GGA-PBEsol run on ordered Cd0.8Zn0.2Te (space group #82), V_{Te}⁰ defect (next to 4 Cd), 30-atom cell finished: mean outward shift of the defect site's first shell of neighbours = -0.421 Å, largest shift of a host atom = 0.855 Å
r²SCAN run on NiAg7Au4In4 (space group P-43m) (remark: doubtful: the cell and its end members may not have kept one structure) finished: energy of mixing from Ni2AuIn and Ag2AuIn in the Fm-3m structure = 16.89 meV/atom
MGGAC run on Ir1 Pt1 (space group #166), (10-11) slab, 4.7 Å film finished: density of states within about 0.2 eV of the Fermi level = 1.238 states/eV per atom
r²SCAN run on Hg1 Se1 Sn1 (space group #156), (11-20) slab, 4.1 Å film finished: electron affinity = 3.6 eV